Computed values

- Si$_{7}$C (Pm, No. 6): r2SCAN mean distance from the Si site to its first shell of neighbours 2.259 Å